Computed values

Q: What does r2SCAN+D3(BJ) give for a 2D slab of Mg2SnSe6Te (remark: doubtful: it includes the strain energy of another functional's geometry)?
A: The formation energy is -0.47 eV per atom.

Q: What does DFT-r2SCAN give for cubic perovskite PbTiO3 (Pm-3m starting model) (remark: doubtful: it includes the strain energy of another functional's geometry)?
A: The formation energy is -2.50 eV per atom.
In experiments on PbTiO3 (tetragonal, P4mm), the formation enthalpy is -1145.2 kJ/mol (298 K).

Task: estimate the PBEsol+D3(BJ) result for GeSiO4 in P-6m2 (remark: doubtful: it includes the strain energy of another functional's geometry).
Answer: formation energy -2.08 eV per atom

Task: estimate the DFT-PBE result for Al4AsPTe3 in P-6m2.
Answer: formation energy 0.10 eV per atom

Task: estimate the PET-OMat-S (machine-learned potential) result for Co2Pd2Fe in R3m.
Answer: formation energy 0.04 eV per atom

Task: estimate the PW91 result for CoAgCu in P3m1 (remark: not the ground state; doubtful: it includes the strain energy of another functional's geometry).
Answer: formation energy 0.30 eV per atom

Task: estimate the PET-OMat-S (machine-learned potential) result for LaRu3Pb2 in P6/mmm.
Answer: formation energy 0.22 eV per atom

Q: What does MACE-MPA-0 (machine-learned potential) give for SnO in F-43m (remark: doubtful: it includes the strain energy of another functional's geometry)?
A: The formation energy is -0.91 eV per atom.
Experimentally, SnO (P4/nmm) has a formation enthalpy of -286.2 kJ/mol (298 K).

Task: estimate the PET-OMAD-S (machine-learned potential) result for AuIn2Sb2 in P-1.
Answer: formation energy -0.05 eV per atom

Q: What does DFT (LDA) give for Ca6BiPbN2 in Fm-3m?
A: The formation energy is -1.12 eV per atom.

Q: What does PET-OMat-S (machine-learned potential) give for Cs2HfPCl in P-6m2?
A: The formation energy is -0.80 eV per atom.

Task: estimate the DFT-PBEsol result for Zr2TiWSi4 in Pmm2.
Answer: formation energy -0.48 eV per atom

Task: estimate the PET-OMat-S (machine-learned potential) result for Sc2ZnSe4 in Fd-3m.
Answer: formation energy -1.40 eV per atom

Task: estimate the MACE-MPA-0 (machine-learned potential) result for YPt2Si2 in I4/mmm.
Answer: formation energy -1.04 eV per atom

Q: What does MACE-MPA-0 (machine-learned potential) give for Ni2CuIn in F-43m?
A: The formation energy is 0.01 eV per atom.

Q: What does SevenNet-0 (machine-learned potential) give for Sr2HfRuO6 in P4/mbm?
A: The formation energy is -2.61 eV per atom.

Task: estimate the r2SCAN+rVV10 result for La2PbSnO6 in R-3.
Answer: formation energy -2.64 eV per atom

Q: What does PBE+D3(BJ) give for WPBr in P-6m2?
A: The formation energy is 0.12 eV per atom.

Q: What does PBE+D3(BJ) give for MgSiN2 in P-6m2?
A: The formation energy is 0.39 eV per atom.

Q: What does DFT-r2SCAN give for AuGaSTe in Fmmm?
A: The formation energy is 0.15 eV per atom.

Task: estimate the DFT-PBEsol result for cubic MgPb2TeO6.
Answer: formation energy -1.51 eV per atom

Q: What does PET-OMat-S (machine-learned potential) give for GaCN2 in P6_3/mmc?
A: The formation energy is 0.12 eV per atom.

Task: estimate the PBE+U result for SrCuMnF6 in P-31c.
Answer: formation energy -2.98 eV per atom

Q: What does DFT-PBE give for monoclinic HfO2 in P2_1/c?
A: The formation energy is -3.49 eV per atom.
In experiments on HfO2 (P21/c), the formation enthalpy is -1113 kJ/mol, or -3.845 eV/atom (monoclinic, 298 K).

Task: estimate the PET-OMAD-S (machine-learned potential) result for SnCd4SeTe4 in R3m.
Answer: formation energy -0.30 eV per atom

Task: estimate the DFT-PBE result for ScLaInAlO6 in R3 (remark: doubtful: it includes the strain energy of another functional's geometry).
Answer: formation energy -2.77 eV per atom

Q: What does SevenNet-0 (machine-learned potential) give for MnFe2CoB2 in Cm?
A: The formation energy is -0.35 eV per atom.

Task: estimate the DFT-PBEsol result for PtPdGe2 in Pmc2_1.
Answer: formation energy -0.51 eV per atom

Q: What does LAK give for RuO2 in Fm-3m (remark: doubtful: it includes the strain energy of another functional's geometry)?
A: The formation energy is -1.21 eV per atom.
When RuO2 (tetragonal, P42/mnm) is measured, the formation enthalpy is -305 kJ/mol, or -1.054 eV/atom (298 K).

Q: What does DFT-PBEsol give for KFeHf2O6 in Amm2?
A: The formation energy is -2.54 eV per atom.

Task: estimate the PET-OMat-S (machine-learned potential) result for ReFePt4Ga2 in R-3m.
Answer: formation energy -0.07 eV per atom

Task: estimate the DFT-PBE result for KMo2O4 in Fd-3m (remark: not the ground state; doubtful: it includes the strain energy of another functional's geometry).
Answer: formation energy -1.54 eV per atom